the (110) NiCu surface (P4/nmm) (7.0-Å-thick slab) was studied in DFT (PBEsol), where its density of states within about 0.2 eV of the Fermi level equals 1.128 states/eV per atom, its spin polarisation near the Fermi level equals -64.50 % and its largest spin moment on one atom equals 0.539 μB.
delta-TiH2 (Fm-3m) was studied in DFT (PBEsol), where its density of states within about 0.2 eV of the Fermi level equals 0.580 states/eV per atom and its mean Fermi velocity equals 1.907 10⁵ m/s.
Within AM05, karelianite (V2O3) (remark: doubtful) is found to have a density of states within about 0.2 eV of the Fermi level of 0.343 states/eV per atom and a spin polarisation near the Fermi level of 29.44 %.
Within LDA (VWN), a sheet of VTaTe4 (P2/m) (1 layer) is found to have a density of states within about 0.2 eV of the Fermi level of 0.663 states/eV per atom, a spin polarisation near the Fermi level of -5.77 % and a largest spin moment on one atom of 0.977 μB.
A nanosheet of Ni2SeTe (P4mm) (1 ML) was studied in PBE+D3(BJ), where its density of states within about 0.2 eV of the Fermi level equals 1.395 states/eV per atom.
Within DFT (PBE), the (110) surface of TiHfCN (P4/mmm) (6.7 Å film) is found to have a density of states within about 0.2 eV of the Fermi level of 0.315 states/eV per atom.
Within r2SCAN+SOC, the (0001) surface of Nb3S4 (P63/m) (5.0 Å film) is found to have a density of states within about 0.2 eV of the Fermi level of 0.385 states/eV per atom.
In2PSb (R-3m) was studied in DFT (PBEsol), where its density of states within about 0.2 eV of the Fermi level equals 0.489 states/eV per atom and its mean Fermi velocity equals 7.953 10⁵ m/s.
the (100) TiW2 surface (Fmmm) (4.8-Å-thick slab) was studied in r2SCAN+rVV10, where its density of states within about 0.2 eV of the Fermi level equals 0.907 states/eV per atom.
Within DFT (PBE), the (001) C54 TiSi2 surface (17.0-Å-thick slab) is found to have a density of states within about 0.2 eV of the Fermi level of 0.469 states/eV per atom.
Within DFT (PBEsol), the (001) surface of AgZr2 (I4/mmm) (12.1 Å film) is found to have a density of states within about 0.2 eV of the Fermi level of 1.361 states/eV per atom.
the (110) Co2PtCu surface (Pmmm) (8.4-Å-thick slab) was studied in DFT (PBEsol), where its density of states within about 0.2 eV of the Fermi level equals 1.149 states/eV per atom, its spin polarisation near the Fermi level equals -71.06 % and its largest spin moment on one atom equals 1.807 μB.
A sheet of Al2PbGeI2 (P3m1) (1 layer) was studied in PBE+D3, where its density of states within about 0.2 eV of the Fermi level equals 0.350 states/eV per atom.
Within DFT (PBEsol), the (111) fluorite-type CoSi2 surface (Fm-3m) (18.4-Å-thick slab) is found to have a density of states within about 0.2 eV of the Fermi level of 0.477 states/eV per atom.
The (110) surface of CuZr2 (I4/mmm) (11.3 Å film) was studied in MS2, where its density of states within about 0.2 eV of the Fermi level equals 0.971 states/eV per atom.
the (010) TiNbSi4 surface (Amm2) (5.3-Å-thick slab) was studied in DFT (PBE), where its density of states within about 0.2 eV of the Fermi level equals 0.658 states/eV per atom.
the (10-10) Nb2CN surface (P-3m1) (5.2-Å-thick slab) was studied in DFT (PBEsol), where its density of states within about 0.2 eV of the Fermi level equals 0.427 states/eV per atom.
Fe2PtPd (Pmmm) was studied in DFT (PBEsol), where its density of states within about 0.2 eV of the Fermi level equals 0.639 states/eV per atom, its spin polarisation near the Fermi level equals -46.06 %, its largest spin moment on one atom equals 2.950 μB, its shear modulus (Hill average) equals 99.39 GPa, its Young's modulus (Hill average) equals 257.9 GPa and its Poisson's ratio (Hill average) equals 0.297.
Cu2InAl3 (Fmm2) was studied in rVV10, where its density of states within about 0.2 eV of the Fermi level equals 0.352 states/eV per atom.
Within PBE+D3(BJ), a nanosheet of Mo2ReS3Se3 (Cm) (1 ML) (remark: doubtful: the cells may differ in a second way, such as a distortion that only some of them made, so their differences needn't come from the stated change) is found to have a density of states within about 0.2 eV of the Fermi level of 0.490 states/eV per atom.
A (110) film of IrV (about 8 Å thick) was studied in DFT (PBE), where its density of states within about 0.2 eV of the Fermi level equals 1.311 states/eV per atom.
Within PBEsol+D3(BJ), Bi2O2Te (I4/mmm) is found to have a density of states within about 0.2 eV of the Fermi level of 0.042 states/eV per atom.
Within r2SCAN meta-GGA, the (001) surface of ZrTi4N5 (Immm) (22.8 Å film) is found to have a density of states within about 0.2 eV of the Fermi level of 0.439 states/eV per atom.
Within r2SCAN meta-GGA, the (0001) α-YAl3 surface (6.8-Å-thick slab) is found to have a density of states within about 0.2 eV of the Fermi level of 0.409 states/eV per atom.